{"formula": "Co2Pd3Ni4", "sg": "C2/m", "case": "(001) surface, 11.0 Å film", "xc": "DFT-LDA", "average DOS within approximately ±0.2 eV of the Fermi level [states/eV per atom]": 1.409, "spin polarization near the Fermi level [%]": -75.75, "maximum local spin moment [μB]": 2.023}